DFT results

HfGaIr2 (Fm-3m), lattice fixed to that of HfMnIr2
functional: r2SCAN+rVV10
DOS near E_F (about ±0.2 eV): 0.993 states/eV per atom
average v_F: 2.728 10⁵ m/s

TiBrI2 (Ama2)
functional: r2SCAN+D3(BJ)
DOS near E_F (about ±0.2 eV): 0.586 states/eV per atom
DOS spin polarization near E_F: 99.80 %
largest single-site spin moment (m_max): 0.927 Bohr magnetons

La2ScAg (I4/mmm), lattice fixed to that of La2YAg
functional: r²SCAN
DOS near E_F (about ±0.2 eV): 1.216 states/eV per atom

Ru3ZnSi2 (P4/mmm), at a pressure of 9 GPa
functional: LDA
DOS near E_F (about ±0.2 eV): 0.611 states/eV per atom

Hf2CrPt (P4/mmm)
functional: OFR2
DOS near E_F (about ±0.2 eV): 0.631 states/eV per atom
average v_F: 4.205 10⁵ m/s
DOS spin polarization near E_F: -46.22 %
largest single-site spin moment (m_max): 0.824 Bohr magnetons

Fe3Pd4 (C2/m)
functional: LDA
DOS near E_F (about ±0.2 eV): 0.934 states/eV per atom
DOS spin polarization near E_F: -64.42 %
largest single-site spin moment (m_max): 2.888 Bohr magnetons

KCu4S3 (P4/mmm), (001) plane strained biaxially by -1%
functional: r²SCAN
DOS near E_F (about ±0.2 eV): 0.464 states/eV per atom

Nb3Au2 (I4/mmm), uniaxial strain ∥ [001]: -1.5%
functional: WC
DOS near E_F (about ±0.2 eV): 0.676 states/eV per atom

Ni7Ge (P-6m2)
functional: r²SCAN
DOS near E_F (about ±0.2 eV): 1.238 states/eV per atom
DOS spin polarization near E_F: -70.24 %
largest single-site spin moment (m_max): 0.791 Bohr magnetons

VHf2SeS5 (Cm), at 1 GPa
functional: rVV10
DOS near E_F (about ±0.2 eV): 0.468 states/eV per atom
DOS spin polarization near E_F: 93.97 %
largest single-site spin moment (m_max): 1.110 Bohr magnetons

Ni3Sn (P63/mmc), at 2 GPa
functional: LAK
DOS near E_F (about ±0.2 eV): 0.575 states/eV per atom

CoPt3GeSi3 (Pm)
functional: LDA
DOS near E_F (about ±0.2 eV): 0.296 states/eV per atom